We ran r²SCAN on a two-dimensional (2D) nanosheet of ordered Hf<sub>0.5</sub>Ti<sub>0.5</sub>Se<sub>2</sub> and found that its computed VBM–CBM gap is 0.25 eV. We ran HSE06 on Ba<sub>8</sub>Cu<sub>3</sub>Au<sub>3</sub>Zn<sub>2</sub> (Fmm2) and found that its computed VBM–CBM gap is 0.00 eV. We ran HSE06 on a LiScPdSn(110) slab (F-43m) (4.6 Å thick film) and found that its computed VBM–CBM gap is 0.35 eV. We ran HSE06+SOC on PrZnSbO (P4/nmm) and found that its computed VBM–CBM gap is 0.54 eV. We ran HSE06 on the (100) surface of La2YNi (Pnma) (10.4 Å film) and found that its computed VBM–CBM gap is 0.00 eV. We ran HISS on V4AuC2S (P-6m2) and found that its computed VBM–CBM gap is 0.00 eV. When the (010) surface of CaZrO3 (Cmcm) (15.5 Å film) is calculated with HISS, the computed VBM–CBM gap is 3.21 eV. We ran TM on a slab model of the (001) surface of Ni<sub>4</sub>Au<sub>2</sub>Si<sub>7</sub> (~8 Å thick, outermost Ni replaced by Pd) and found that its computed VBM–CBM gap is 0.00 eV. When a TiAu<sub>3</sub>Zn<sub>3</sub>(0001) slab (R-3) (12.0 Å thick film) is calculated with r²SCAN, the computed VBM–CBM gap is 0.00 eV. Experiment gives bulk V2O3 (phase not stated) a band gap of 0.6 eV (approximate, insulating phase below about 150 K). When the (10-11) surface of corundum-type V2O3 (R-3c) (7.9 Å film) is calculated with TM, the computed VBM–CBM gap is 0.00 eV. When BaRhIrSn<sub>2</sub> (I-4m2) is calculated with r²SCAN, the computed VBM–CBM gap is 0.00 eV. When a CoPtNi<sub>3</sub>(11-20) slab (R3m) (5.1 Å thick film) is calculated with HSE06, the computed VBM–CBM gap is 0.00 eV. When the (10-11) surface of Ni2Se3 (R-3c) (7.5 Å film) is calculated with HSE06, the computed VBM–CBM gap is 0.00 eV. When a two-dimensional (2D) nanosheet of InSnTe (R-3m) (number of layers: 1) is calculated with r2SCAN+D3(BJ), the computed VBM–CBM gap is 0.60 eV. When a CrTaC<sub>2</sub>(110) slab (P4/mmm) (10.8 Å thick film) is calculated with PBEsol+DMFT, the computed VBM–CBM gap is 0.00 eV. When a ZnInAsTe(11-20) slab (R3m) (8.6 Å thick film) is calculated with HSEsol+SOC, the computed VBM–CBM gap is 1.65 eV. We ran PBEsol on a Rh<sub>2</sub>NiAl(110) slab (Fm-3m) (6.2 Å thick film) and found that its computed VBM–CBM gap is 0.00 eV. When an Au<sub>3</sub>O<sub>4</sub>(001) slab (P2<sub>1</sub>/c) (8.1 Å thick film) is calculated with PBEsol, the computed VBM–CBM gap is 0.00 eV. We ran LDA on the (100) surface of InAlSe2 (I4/mcm) (12.2 Å film) and found that its computed VBM–CBM gap is 0.00 eV. When Sr3Nb2O8 (R-3m) is calculated with MS2, the computed VBM–CBM gap is 4.65 eV. When a sheet of MnPdO4 (C2/m) (2 layers) is calculated with HSE06 (remark: not the ground state), the computed VBM–CBM gap is 2.88 eV. We ran WC on HgTlCl (P4/nmm) and found that its computed VBM–CBM gap is 0.00 eV. We ran HSE06 on a Hf<sub>2</sub>WSi<sub>2</sub>(100) slab (P4/mbm) (9.9 Å thick film) and found that its computed VBM–CBM gap is 0.00 eV. When a CoNi<sub>3</sub>Cu<sub>2</sub>(11-20) slab (P3m1) (6.2 Å thick film) is calculated with HSE06, the computed VBM–CBM gap is 0.00 eV.